Simulation summary

With r2SCAN, we obtain for Ba2LaTaO6 [P21/c] an enthalpy of formation of -3.38 eV per atom.